Task: estimate the r²SCAN+U result for BaMo(PO4)2 [P-1].
Answer: net magnetic moment 0.0 μB/atom

Q: What does r2SCAN give for Rh7Sc [No. 225]?
A: The net magnetic moment is 0.0 μB/atom.

Task: estimate the r²SCAN+rVV10 result for Ti8ON7 [No. 225].
Answer: net magnetic moment 0.0 μB/atom

Q: What does r2SCAN give for Cu2Hf [No. 139] (remark: the magnetic order is undecided)?
A: The net magnetic moment is 0.1 μB/atom.